DFT results

Calculations on WRe7 in Pmmm, orthorhombic (-1.5% strain applied along the [100] axis) with PBEsol yield a longest distance from W to its first shell of neighbours of 2.790 Å and a mean transverse strain of 0.454 %.

Calculations on VWSi4 in C2/m, monoclinic (+3% strain applied along the [010] axis) with r2SCAN yield a longest distance from W to its first shell of neighbours of 2.623 Å and a mean transverse strain of -0.811 %.

Calculations on NbW6 in Fmmm, orthorhombic (-2% strain applied along the [100] axis) with PBEsol yield a longest distance from W to its first shell of neighbours of 3.233 Å and a mean transverse strain of 0.550 %.

With rev-vdW-DF2, we obtain for WMoTe4 in Cm, monoclinic (ε_biax = -1% in the (100) plane) a longest distance from W to its first shell of neighbours of 2.738 Å and a strain normal to the (100) plane of 0.757 %.